Simulation summary

crystal	space group	system	theory	remark	result
HoTaO4	C2/c	N on O's site, site 8f at 0.24 0.47 0.21	HSE	4f levels left out	(3+/2+) level relative to the valence band maximum 1.17 eV; (3+/2+) level's depth below the conduction band minimum 4.54 eV
Rb2SrThS4	P2/m	Ba on Rb's site, site 1e at 0.5 0.5 0	HSE	further charges may be stable	(+/0) level relative to the valence band maximum 3.09 eV; (+/0) level's depth below the conduction band minimum 0.11 eV
Al2Ge2O7	C2/c	Mg on Al's site	HSE	-	(3+/2+) level relative to the valence band maximum 0.82 eV; (3+/2+) level's depth below the conduction band minimum 4.80 eV; (0/-) level relative to the valence band maximum 1.28 eV; (0/-) level's depth below the conduction band minimum 4.34 eV
AlGaInSb3	Imm2, No. 44	tin-for-indium substitution	r2SCAN+rVV10 with HSE06 band edges	-	(+/0) level relative to the valence band maximum 0.94 eV; (+/0) level's depth below the conduction band minimum 0.01 eV
skutterudite IrP3	Im-3, No. 204	germanium-for-phosphorus substitution	HSE	-	(0/-) level relative to the valence band maximum 0.00 eV; (0/-) level's depth below the conduction band minimum 0.72 eV
dolomite-type CaSnB2O6	-	nitrogen-for-oxygen substitution	r2SCAN with HSE06 band edges	-	(2+/+) level relative to the valence band maximum 1.11 eV; (2+/+) level's depth below the conduction band minimum 4.77 eV; (+/0) level relative to the valence band maximum 1.53 eV; (+/0) level's depth below the conduction band minimum 4.35 eV; (0/-) level relative to the valence band maximum 3.18 eV; (0/-) level's depth below the conduction band minimum 2.70 eV
HfZrO4	Pc	Ta on Hf's site next to Y on Zr's site, an ordered alloy	HSE	-	(+/0) level relative to the valence band maximum 0.47 eV; (+/0) level's depth below the conduction band minimum 5.11 eV; (0/-) level relative to the valence band maximum 4.77 eV; (0/-) level's depth below the conduction band minimum 0.82 eV
SiO2	Cc, No. 9	nitrogen-for-oxygen substitution, site 4a at 0.44 0.44 0.02	HSE	-	(+/0) level relative to the valence band maximum 1.20 eV; (+/0) level's depth below the conduction band minimum 6.30 eV; (0/-) level relative to the valence band maximum 3.75 eV; (0/-) level's depth below the conduction band minimum 3.75 eV
CdSiP2	I-42d, No. 122	cadmium antisite on the phosphorus site	DD-RSH-CAM	further charges may be stable	(3+/2+) level relative to the valence band maximum 0.08 eV; (3+/2+) level's depth below the conduction band minimum 1.96 eV; (2+/+) level relative to the valence band maximum 0.34 eV; (2+/+) level's depth below the conduction band minimum 1.70 eV; (+/0) level relative to the valence band maximum 1.36 eV; (+/0) level's depth below the conduction band minimum 0.68 eV
Te2SO7	Pmn21	Cl on O's site, site 4b at 0.24 0.91 0.87	r2SCAN+rVV10 with HSE06 band edges	-	(+/0) level relative to the valence band maximum 3.15 eV; (+/0) level's depth below the conduction band minimum 1.81 eV; (0/-) level relative to the valence band maximum 3.17 eV; (0/-) level's depth below the conduction band minimum 1.78 eV
CdZnS2	Pmc21	S on Cd's site	HSE	-	(+/0) level relative to the valence band maximum 0.68 eV; (+/0) level's depth below the conduction band minimum 1.94 eV; (0/2-) level relative to the valence band maximum 1.91 eV; (0/2-) level's depth below the conduction band minimum 0.70 eV
SrO2H2	Pnma, No. 62	fluorine-for-oxygen substitution	DD-RSH-CAM	-	(+/-) level relative to the valence band maximum 6.09 eV; (+/-) level's depth below the conduction band minimum 2.47 eV
chalcopyrite GaAgS2	-	gallium antisite on the sulfur site	r2SCAN with HSE06 band edges	further charges may be stable	(3+/+) level relative to the valence band maximum 0.21 eV; (3+/+) level's depth below the conduction band minimum 2.04 eV; (+/0) level relative to the valence band maximum 1.24 eV; (+/0) level's depth below the conduction band minimum 1.01 eV; (0/-) level relative to the valence band maximum 1.75 eV; (0/-) level's depth below the conduction band minimum 0.50 eV
La2MgZnTe5	Cmc21	La on Zn's site	HSE	further charges may be stable	(+/0) level relative to the valence band maximum 1.34 eV; (+/0) level's depth below the conduction band minimum 0.04 eV
pirquitasite (SnZnAg2S4)	I-4, No. 82	manganese-for-tin substitution	DD-RSH-CAM	-	(0/-) level relative to the valence band maximum 0.61 eV; (0/-) level's depth below the conduction band minimum 1.52 eV; (-/2-) level relative to the valence band maximum 1.05 eV; (-/2-) level's depth below the conduction band minimum 1.07 eV
NbLaBa2O6	C2/m, No. 12	niobium vacancy	HSE	-	(3-/5-) level relative to the valence band maximum 2.38 eV; (3-/5-) level's depth below the conduction band minimum 2.21 eV